DFT results

We ran harmonic transition-state theory on r²SCAN+rVV10//rev-vdW-DF2 on the dissociation of adsorbed H2 into 2 H adatoms on Ru(0001) with CH2CHCH2 preadsorbed at 2.9 nm⁻² (1.02 nm² cell) (remark: the same calculation in rev-vdW-DF2 missed its lab check on clean surfaces' barriers) and found that its 300 °C reverse rate constant per site at unit coverages, log10(k/s⁻¹) is 5.9 and its log10 of the reactive sticking coefficient at 300 °C, neglecting site blocking by the layer is 0.0.
We ran harmonic transition-state theory on RPBE//rev-vdW-DF2 on the reaction Al(N(CH3)2)3Cl* → Al(N(CH3)2)3* + Cl* on Al/Cu-terminated θ-CuAl2(101) and found that its 300 °C reverse rate constant per site at unit coverages, log10(k/s⁻¹) is 3.9.
When the reaction Si2H6* → SiH3SiH2* + H* on Si-terminated tetragonal MoSi2(112) precovered with 3.6 (Cp) per nm² (1.65 nm² cell) is calculated with harmonic transition-state theory on RPBE//rev-vdW-DF2 (remark: the layer rearranges into a higher form than its reference, and a lower one may exist; the search may have missed a lower arrangement of the layer), the 300 °C reverse rate constant per site at unit coverages, log10(k/s⁻¹) is 7.0 and the log10 of the reactive sticking coefficient at 300 °C, neglecting site blocking by the layer is -19.8.
We ran harmonic transition-state theory on optB88-vdW//rev-vdW-DF2 on the reaction Ta((CH3)3CN)(N(CH3)2)2(NH3)* → Ta((CH3)3CN)(N(CH3)2)2(NH2)* + H* on N-terminated ε-TaN(10-11) (remark: the same calculation in rev-vdW-DF2 missed its lab check on barriers) and found that its 300 °C reverse rate constant per site at unit coverages, log10(k/s⁻¹) is -7.2.
We ran harmonic transition-state theory on optB88-vdW//rev-vdW-DF2 on the reaction CoCp(CO)2* → Co(cyclo[CCHCHCHCH])(CO)2* + H* on Co(0001) (remark: the same calculation in rev-vdW-DF2 missed its lab check on barriers; a ligand is bound by another atom than usual; an adsorbate's ring lies on the surface, and has nearly left its metal; a lower path, on which other bonds change too, may exist) and found that its 300 °C reverse rate constant per site at unit coverages, log10(k/s⁻¹) is 4.8.
We ran harmonic transition-state theory on r²SCAN+rVV10//rev-vdW-DF2 on the reaction Rh(MeCp)(chd)* + O* → Rh(cyclo[C(CH2)CHCHCHCH])(chd)* + OH* on Rh(111) (chd: 1,3-cyclohexadiene) (remark: the same calculation in rev-vdW-DF2 missed its lab check on barriers; an adsorbate's ring lies on the surface, and has nearly left its metal; the slab's lower magnetic state isn't used) and found that its 300 °C reverse rate constant per site at unit coverages, log10(k/s⁻¹) is -14.6.
We ran harmonic transition-state theory on optB88-vdW//rev-vdW-DF2 on the reaction Ni(CH2CHCH)* → Ni* + CH2CHCH* on Ni-terminated δ-Ni2Si(100) (axes b < a < c) precovered with 8.6 SiCl per nm² (1.05 nm² cell) (remark: the same calculation in rev-vdW-DF2 missed its lab check on clean surfaces' barriers; the layer rearranges into a lower form than its reference; the surface itself rearranges; the layer rearranges into a higher form than its reference, and a lower one may exist; the layer has a lower arrangement that the search missed; the barrier may be far too high, as the path may not begin at the reactant's lowest pose; the saddle has no imaginary mode on a rigid slab) and found that its 300 °C reverse rate constant per site at unit coverages, log10(k/s⁻¹) is 6.9.
We ran harmonic transition-state theory on rev-vdW-DF2 on the reaction Si3H8* → SiH3SiHSiH3* + H* on Si-terminated NbSi2(10-12) precovered with 6.5 Br per nm² (1.53 nm² cell) (remark: this method missed its lab check on clean surfaces' barriers; the surface itself rearranges; the layer rearranges into a higher form than its reference, and a lower one may exist; an adsorbed state may be short-lived; the barrier may be far too high, as the top wasn't joined to the reactant; getting through the layer probably has a higher barrier; no saddle, as the path falls straight to the products) and found that its 300 °C reverse rate constant per site at unit coverages, log10(k/s⁻¹) is 5.7.
When SiH2Cl2* → SiH2Cl* + Cl* on Co/Si-terminated CoSi(100) with 0.6 iPr-dad per nm² (1.56 nm² cell, iPr-dad: 1,4-diisopropyl-1,4-diazabutadiene) is calculated with harmonic transition-state theory on rev-vdW-DF2 (remark: this method missed its lab check on clean surfaces' barriers; the barrier may be far too high, as the path may not begin at the reactant's lowest pose), the 300 °C reverse rate constant per site at unit coverages, log10(k/s⁻¹) is 6.0 and the log10 of the reactive sticking coefficient at 300 °C, neglecting site blocking by the layer is 0.0.
When Si3H8* → SiH3SiHSiH3* + H* on I-precovered, Si-terminated Mo3Si(110) (5.9 I/nm²) (1.35 nm² cell) is calculated with harmonic transition-state theory on RPBE//rev-vdW-DF2 (remark: an adsorbate has partly split; the layer rearranges into a higher form than its reference, and a lower one may exist), the 300 °C reverse rate constant per site at unit coverages, log10(k/s⁻¹) is 11.6.
We ran harmonic transition-state theory on optB88-vdW//rev-vdW-DF2 on O3* → O2* + O* on Ir(211) precovered with 9.1 O/nm² (1.09 nm² cell) (remark: the same calculation in rev-vdW-DF2 missed its lab check on clean surfaces' barriers; the layer rearranges into a higher form than its reference, and a lower one may exist; the layer has a lower arrangement that the search missed; the search may have missed a lower arrangement of the layer; no saddle, as the path falls straight to the products) and found that its 300 °C reverse rate constant per site at unit coverages, log10(k/s⁻¹) is -9.7.
When the reaction Mo(PhEt)2* → Mo(cyclo[C(CHCH3)CHCHCHCHCH])(PhEt)* + H* on Mo(110) (PhEt: ethylbenzene) is calculated with harmonic transition-state theory on rev-vdW-DF2 (remark: this method missed its lab check on barriers; an adsorbate's ring lies on the surface, and has nearly left its metal), the 300 °C reverse rate constant per site at unit coverages, log10(k/s⁻¹) is -21.1.